Calculated properties

When neutral silicon on the germanium site in Ti2SiGe (No. 47) (32-atom cell) is calculated with DFT (LDA), the density of states N(E) averaged over approximately E_F ± 0.4 eV is 0.660 states/eV per atom.
When the (100) Ca2ZnNAs surface (No. 11) (6.3 Å film) is calculated with DFT (r2SCAN), the E_surf is 0.78 J/m².
We ran PBEsol+U+D3(BJ) on neutral copper on the arsenic site in Mg2CuAs2O8 (No. 2) (26-atom cell) (remark: doubtful) and found that its calculated largest eigenvalue gap in the neighborhood of the Fermi level is 1.386 eV and its calculated highest occupied to lowest unoccupied eigenvalue gap is 0.133 eV.
When a tin substitutional on tungsten in barium tungsten oxide BaWO4 (No. 15) (1 in 4) is calculated with DFT (r2SCAN), the lattice constant a is 8.182 angstrom, the b is 12.37 angstrom, the lattice constant c is 5.905 angstrom, the avg. dopant–NN distance (4 neighbors) is 2.009 angstrom and the relative change in mean atomic volume is -1.012 %.